PBE+U predicts that CuCd5O6 in P31m has a magnetic moment per atom of 0.08 μB per atom. PBE predicts that Au2NiPt in P2/m has a magnetic moment per atom of 0.14 μB per atom. PBE+U gives Gd4IrSn in F-43m a magnetic moment per atom of 4.98 μB per atom. PBE+U predicts that EuPd4C4 in P42/nmc has a magnetic moment per atom of 0.70 μB per atom.